Simulation summary

Task: estimate the DFT-r2SCAN result for MgTiNi [P4/nmm, no. 129].
Answer: magnetic moment per atom 0.00 Bohr magnetons per atom

Task: estimate the DFT-r2SCAN result for Ga4SnO7 [Pmn21, no. 31].
Answer: density 4.84 g/cm3, signed distance to the hull of all other phases (positive above) 95 meV atom⁻¹ and cohesion energy 4.75 eV/atom

Task: estimate the DFT-r2SCAN result for half-Heusler LiMgAs.
Answer: density 3.02 g/cm3, signed distance to the hull of all other phases (positive above) -88 meV atom⁻¹ and cohesion energy 2.95 eV/atom

Q: What does DFT-r2SCAN give for a (010) slab of Sr4FeIrO8 [Cmmm, no. 65]?
A: The IP is 2.96 eV.

Task: estimate the DFT-r2SCAN result for Ti3Ni4As4 [Immm, no. 71] (remark: the magnetic order is undecided).
Answer: magnetic moment per atom 0.06 Bohr magnetons per atom

Task: estimate the diffusion Monte Carlo on cohesion (with LDA's fixed nodes, against r2SCAN) result for Ca4AsBr5 [C2/m, no. 12].
Answer: DMC correction to the cohesive energy -0.02 eV/atom

Task: estimate the AFQMC on cohesion (with the RPA's size correction) result for Sn4TeS3 [Pm].
Answer: AFQMC cohesive energy 3.591 eV/atom and ratio of the correlation contribution to the total cohesive energy 56 %

Task: estimate the r2SCAN+U result for MnSe2O5 [C2/c].
Answer: modulus of rigidity (G) 24 GPa and Young's modulus E 60 GPa